| compound | symmetry | method | result |
|---|---|---|---|
| Tl2NbI4Br2 | C2/m, #12 | r²SCAN+rVV10 | dNN(Nb–Br) 2.51 Å; dNN(Nb–I) 2.82 Å; dNN(Tl–Br) 3.51 Å |
| CsK2Yb(PO4)2 | P-3m1, #164 | r²SCAN shifted to the HSE06 gap | direct absorption edge (α = 1 μm⁻¹) 4.40 eV; calculated absorption edge offset above Eg 0.00 eV; direct absorption edge (α = 10 μm⁻¹) 4.47 eV; direct-transition absorption coefficient α(589 nm) 0.00 per μm; limiting efficiency of a 0.5-micrometre-thick solar cell based on the direct absorption spectrum 0.0 % |
| Ba6GeP2 | C2/m, #12 | r²SCAN+rVV10 | B0 20 GPa |
| Sc2PdAg | P4/mmm, #123 | r2SCAN meta-GGA | unscreened Drude plasma frequency ħω_p 6.02 eV; minimum unscreened plasma energy over polarizations 5.92 eV; lowest plasmon frequency 11.36 eV; quasi-static Q_LSPR (−ε1/ε2) at 633 nm 0.67; percentage of solar radiation absorbed by an opaque slab 39 %; daylight transmission at 10 nm thickness 58 % |